Task: estimate the r2SCAN result for HfKF₅ (Cmcm) (remark: without LO-TO splitting).
Answer: ω_max(Γ) 597 cm⁻¹